Task: estimate the LDA result for a two-dimensional structure of InSbSeTe$_{2}$ in No. 160 (1L nanosheet).
Answer: theoretical energy gap 0.48 eV

Q: What does r²SCAN+D3(BJ) give for a sheet of HfZrS4 in C2/m (2 layers)?
A: The cleavage energy is 0.34 J/m2.

Task: estimate the PBE+D3(BJ) result for BiSbSTe$_{2}$ in No. 160.
Answer: formation enthalpy -0.21 eV/atom

Task: estimate the GGA-PBEsol result for the WTaGeSi$_{3}$(010) surface in No. 38 (slab thickness = 9.2 Å).
Answer: theoretical energy gap 0.00 eV

Q: What does MACE-MPA-0 (machine-learned potential) give for ordered Zr$_{0.5}$Ti$_{0.5}$N in No. 123?
A: The formation enthalpy is -1.68 eV/atom.

Task: estimate the MACE-MPA-0 (machine-learned potential) result for the NbTa$_{2}$N$_{3}$(010) surface in No. 46 (slab thickness = 4.5 Å).
Answer: specific surface energy 2.33 J/m2

Q: What does GGA-PBEsol give for a neutral Al-on-Fe antisite (Al$_{\mathrm{Fe}}$) (next to 4 Al and 4 Fe) in AlFe$_{3}$ in No. 225 (32 atoms per supercell)?
A: The mean outward NN displacement Δr around the defect is 0.066 Å and the largest atomic shift in the host crystal is 0.092 Å.

Q: What does GGA-PBEsol give for the (100) surface of cotunnite (PbCl2) in Pnma (11.3 Å film)?
A: The EA is 2.92 eV.